1. the reaction MoF6* → MoF5* + F* on Mo(110) precovered with 14.3 Al per nm², 1.12 nm² cell: rev-vdW-DF2 (remark: this method missed its lab check on clean surfaces' barriers; an adsorbed state may be short-lived; the saddle is mainly another motion than the bond's breaking) forward activation barrier from the adsorbed reactant 0.18 eV
2. reaction Rh(EtCp)(chd)* → Rh(chd)* + (EtCp)* on Rh(111) precovered with 1.3 (EtCp) per nm², 1.57 nm² cell, chd: 1,3-cyclohexadiene: RPBE//rev-vdW-DF2 (remark: the path may rise further; only an estimate, as no saddle converged; the reactant is unbound in this method, so this means little) forward activation barrier from the adsorbed reactant 0.82 eV
3. HCOOH* → CHOH* + O* on Cp-precovered Ru(0001) (1.9 Cp/nm²), supercell area of 1.59 nm²: RPBE//rev-vdW-DF2 forward activation barrier from the adsorbed reactant 0.98 eV